DFT results

| Compound | Symmetry | System | observed | Method | Remark | Result |
|---|---|---|---|---|---|---|
| CuAu-ordered AlGaN₂ | - | - | - | DFT-r2SCAN | - | effective mass of electrons 0.25 m_e |
| BiGe₂SbTe₅ | Cm | ε_biax = -0.75% in the (001) plane | - | DFT-r2SCAN | - | largest Ge–ligand distance in the first coordination shell 3.419 Å; strain component in the direction normal to (001) 0.415 % |
| Mg3Al2O6 | R3m | - | - | DFT-PBEsol | - | hole effective mass (harmonic mean over directions) 2.788 m_e; polycrystalline shear modulus in the Voigt-Reuss-Hill approximation 55.11 GPa; polycrystalline Young's modulus (Hill) 148.4 GPa; single-crystal elastic constant C11 241.3 GPa; single-crystal elastic constant C12 150.5 GPa |
| GeO₄Si | Cmmm | using the SnSiO₄ cell parameters | - | DFT-HSE06 | - | calculated E_g (direct) 2.959 eV |
| wurtzite SiGe | P63mc | -1.2% uniaxial strain along [11-20] | Si0.5Ge0.5 (alloy, amorphous): optical gap 1.43 eV (film, hydrogenated a-Si,Ge:H, about 50 at.% Ge, magnetron sputtered, Tauc plot) | DFT-HSE06 | - | calculated electronic band gap 0.9 eV |
| Si2N2O | Cmc21 | -1.5% biaxial strain in the (010) plane | - | PBE+D3(BJ) | doubtful | hole effective mass (harmonic mean over directions) 2.198 m_e |
| HgS₂SbSe | - | two-dimensional crystal, isotropic in-plane strain of +3.2% | - | HSE06@PBE | - | calculated E_g (direct) 2.104 eV |
| LiNbO₃ (lithium niobate) | C2/m | - | LiNbO3 (R3c): smallest direct gap 4.0 eV (single crystal, 298 K, direct transition) | PBE0@PBE | - | calculated E_g (direct) 6.187 eV |
| GaN₈Sc₃Y₄ | P2/m | - | - | DFT (LDA) | - | calculated E_g (direct) 0.153 eV |
| MoS₂ (molybdenum disulfide) | - | two-dimensional crystal | - | DFT-PBEsol | - | lattice parameter a 3.140 Å; mean nearest-neighbour (NN) spacing 2.391 Å; thickness d from the bottommost to the topmost atom 3.119 Å |
| Ru2Cu | P4/mmm | - | - | PET-OMat-S (machine-learned potential) | - | volume per atom 15 Å3/atom |
| cubic LaAlO3 | Pm-3m | +4.5% biaxial strain in the (111) plane, other dimensions held | - | PET-MAD-S 1.6 (machine-learned potential) | without LO-TO splitting | highest optical phonon frequency at Γ 560 cm-1 |
| Bi₂Ni | C2/m | - | - | SevenNet-0 (machine-learned potential) | - | volume per atom 24 Å3/atom |
| Bi₂ITe | R3̄m | ε_biax = -2.4% in the (0001) plane | - | PBE+D3 | - | volume per atom 38 Å3/atom |
| PbMg3S4 | R3m | - | - | DFT-PBEsol | - | E_f -1.1 eV/atom |
| AlBN2 | P-6m2 | at 2 GPa | - | PBE+D3 | - | hole effective mass (harmonic mean over directions) 1.861 m_e |
| AlN₄Sc₂Y | I4/mmm | - | - | r²SCAN+SOC | doubtful: it includes the strain energy of another functional's geometry | E_f -1.8 eV/atom |
| LuScO3 | I4/mcm | - | - | DFT-PBE | doubtful | hole effective mass (harmonic mean over directions) 1.034 m_e |
| ISbW | P6̄m2 | using the WBiI cell parameters | - | rev-vdW-DF2 | - | density of states within about 0.2 eV of the Fermi energy 0.981 states/eV per atom |
| Al₂NiPt | P2₁ | ε_biax = -1.6% in the (010) plane | - | SCAN | - | calculated electronic band gap 0.0 eV |
| Ba₂AlTaO₆ (barium aluminum tantalate) | Fm3̄m | - | - | DFT (LDA) | without LO-TO splitting | highest optical phonon frequency at Γ 790 cm-1 |
| MgNiFe4O8 | R3m | at 3 GPa | - | DFT-PBE | - | volume per atom 11 Å3/atom |
| CoSi | Fm-3m | - | - | SevenNet-l3i5 (machine-learned potential) | - | volume per atom 13 Å3/atom |
| MoSi2-type Au2Al | I4/mmm | - | - | DFT-r2SCAN | - | density of states within about 0.2 eV of the Fermi energy 0.226 states/eV per atom; average Fermi velocity 12.27 10⁵ m/s |
| CInTi₂ MAX phase | - | under an applied pressure of 9 GPa | - | DFT-PBEsol | - | volume per atom 14 Å3/atom |
| O₆RuSr₂Zr | I4/m | - | - | DFT-r2SCAN | - | D_calc 5.901 g/cm³; mean nearest-neighbour (NN) spacing 2.125 Å; lattice parameter a 5.667 Å; c lattice constant 8.123 Å; average Zr-site bond length (6 nearest neighbors) 2.073 Å |
| NaBiF₆ (sodium hexafluorobismuthate) | R3̄ | - | - | DFT-PBEsol | - | static dielectric constant ε_0 4 |
| RuCo2PtAl4 | Cmmm | - | - | DFT (LDA) | - | volume per atom 12 Å3/atom |
| Pb₂ZrTiO₆ (PZT 50/50) | I4mm | - | - | DFT-PBE | - | volume per atom 14 Å3/atom |
| HfMo₂O₈Zr | P2/m | - | - | DFT-HSE06 | - | maximum site-projected spin moment 1.299 μB |
| ZrGeO4 | P-421m | - | - | MACE-MPA-0+D3(BJ) (machine-learned potential) | - | E_f -2.6 eV/atom |
| C₆Si₅Sn | P3m1 | [112̄0] axis strained uniaxially by -1.5% | - | SevenNet-l3i5 (machine-learned potential) | - | volume per atom 11 Å3/atom |